Simulation summary

When the reaction [C4H7O]H* + RuO4 → [C4H7O]ORuO2(OH)* at a full inhibitor layer of butanal (bound by butanal → C4H8O*; 0.9 per nm²) on amorphous Si3N4 with surface densities of 4.3 NH2 and 4.3 NH per nm² (surface cell area 1.16 nm²) is calculated with optB88-vdW//r²SCAN+rVV10 (remark: not checked against measurements; its edge-sharing tetrahedra may be unusually reactive; one patch of a glass that a learned potential made; the slab has a lower form), the saddle-point energy relative to the isolated reactants is -0.24 eV, the E_a from the adsorbed state is 0.59 eV and the reaction energy from the separated reactants to the adsorbed products is -1.84 eV.
We ran r²SCAN on r²SCAN+rVV10 geometries on the reaction Si-O + H2O → Si-OH + H-O of one molecule with one Si-O bond in amorphous phase of SiO2 (attack at the Si of one SiO4 unit, 1.62 Å bond taken as typical, leaving O shared by 2 Si with a bridging angle of 128°) (remark: barely checked against measurements; a learned potential made the glass; probably about 0.2 eV too low, to judge by coupled cluster on molecules) and found that its TS energy (relative to the isolated molecule and bare glass) is 1.34 eV and its E_a (from the molecule's lowest state next to the bond) is 1.53 eV.
When the reaction [CH3O3S]* + Hf(NMe2)4 → NMe2* + [CH3O3S]Hf(NMe2)3* (Hf(NMe2)4 = tetrakis(dimethylamido)hafnium) at a full inhibitor layer of methanesulfonic acid (bound by MeSO3H → CH3SO3* + ½ H2; 6.1 per nm²) on bare W(110) (1.48 nm² cell) is calculated with r²SCAN+rVV10 (remark: not checked against measurements; an inhibitor lifts off the surface, over an unknown barrier; from a constrained structure, not a true saddle; includes a rearrangement of the surface), the saddle-point energy relative to the isolated reactants is 6.60 eV and the E_a from the adsorbed state is 7.39 eV.
When the reaction Hf(OiPr)4 → Hf(OiPr)3* + OiPr* (Hf(OiPr)4 = tetraisopropoxohafnium) at a full inhibitor layer of butanethiol (bound by BuSH → C4H9S* + ½ H2; 6.1 per nm²) on clean copper (111) surface (surface cell area 1.48 nm²) is calculated with r²SCAN+rVV10 (remark: not checked against measurements; a structure isn't fully relaxed; a surface atom is drawn up, over an unknown barrier; from a constrained structure, not a true saddle; its electronic state is in doubt), the saddle-point energy relative to the isolated reactants is 3.94 eV, the E_a from the adsorbed state is 4.63 eV and the TS energy on the inhibited surface relative to that on the uninhibited surface, each at its best site is 5.39 eV.
When the reaction MoCl5 → MoCl5* (between the inhibitors) at a full inhibitor layer of butanethiol (bound by BuSH → C4H9S* + ½ H2; 5.7 per nm²), less one molecule per cell, on clean ruthenium (0001) surface (surface cell area 1.57 nm²) is calculated with r²SCAN+rVV10 (remark: not checked against measurements; the inhibitors move aside, over an unknown barrier; the top may be a constrained point on the way into the layer), the saddle-point energy relative to the isolated reactants is -1.76 eV.
We ran rev-vdW-DF2//r²SCAN+rVV10 on the reaction O-H* + MoCl5 → O-MoCl4* + HCl at a full inhibitor layer of trichloro(propyl)silane (bound by Si(nPr)Cl3 + H* → SiC3H7Cl2* + HCl; 2.7 per nm²) on a-Al2O3 with an OH site density of 7.2 sites/nm² (surface cell area 1.11 nm²) (remark: not checked against measurements; one patch of a glass that a learned potential made; the slab has a lower form) and found that its saddle-point energy relative to the isolated reactants is 0.72 eV, its E_a from the adsorbed state is 1.44 eV, its TS energy on the inhibited surface relative to that on the uninhibited surface, each at its best site is 1.74 eV, its reaction energy from the separated reactants to the adsorbed products is 0.16 eV and its E(separated products) − E(separated reactants) is -0.12 eV.
We ran r²SCAN+rVV10 on the reaction Mo(NMe2)4 → C8H23MoN4* + H* (by C-H scission; Mo(NMe2)4 = tetrakis(dimethylamido)molybdenum) at a full inhibitor layer of aniline (bound by aniline → C6H6N* + ½ H2; 2.6 per nm²) on clean molybdenum (110) surface (surface cell area 1.54 nm²) (remark: not checked against measurements; an unconfirmed saddle; the inhibitors move aside, over an unknown barrier) and found that its saddle-point energy relative to the isolated reactants is 1.30 eV, its E_a from the adsorbed state is 2.06 eV and its TS energy on the inhibited surface relative to that on the uninhibited surface, each at its best site is 5.24 eV.
When the reaction O-H* + Hf(MeCp)2Me(OMe) → O-Hf(MeCp)2(OMe)* + CH4 (Hf(MeCp)2Me(OMe) = methoxo(methyl)bis(methylcyclopentadienyl)hafnium) at a full inhibitor layer of aniline (bound by aniline + OH* → C6H6N* + H2O; 4.2 per nm²), less one molecule per cell, on a-HfO2 with an OH site density of 6.7 sites/nm² (surface cell area 1.19 nm²) is calculated with optB88-vdW//r²SCAN+rVV10 (remark: not checked against measurements; a surface atom is drawn up, over an unknown barrier; an unconfirmed saddle; one patch of a glass that a learned potential made), the saddle-point energy relative to the isolated reactants is 1.19 eV, the E_a from the adsorbed state is 2.32 eV and the TS energy on the inhibited surface relative to that on the uninhibited surface, each at its best site is 1.84 eV.
We ran optB88-vdW//r²SCAN+rVV10 on the reaction O-[C4H12NSi]* + TiCl4 → O-TiCl3* + [C4H12NSi]Cl* at a full inhibitor layer of bis(dimethylamino)dimethylsilane (bound by SiMe2(NMe2)2 + H* → SiC4H12N* + C2H7N; 2.0 per nm²), less one molecule per cell, on a-TiO2 with an OH site density of 4.1 sites/nm² (surface cell area 1.46 nm²) (remark: not checked against measurements; one patch of a glass that a learned potential made) and found that its saddle-point energy relative to the isolated reactants is -0.09 eV, its E_a from the adsorbed state is 0.99 eV and its reaction energy from the separated reactants to the adsorbed products is -0.92 eV.
When the reaction O-H* + Ru(EtCp)2 → O-Ru(EtCp)* + EtCpH (Ru(EtCp)2 = bis(ethylcyclopentadienyl)ruthenium) at a full inhibitor layer of butanethiol (bound by BuSH + OH* → C4H9S* + H2O; 3.0 per nm²) on monoclinic ZrO2(-111), hydroxylated (4.5 bridging OH per nm²) (surface cell area 1.33 nm²) is calculated with r²SCAN+rVV10 (remark: not checked against measurements; from a constrained structure, not a true saddle), the saddle-point energy relative to the isolated reactants is 2.78 eV, the E_a from the adsorbed state is 3.67 eV and the TS energy on the inhibited surface relative to that on the uninhibited surface, each at its best site is 1.99 eV.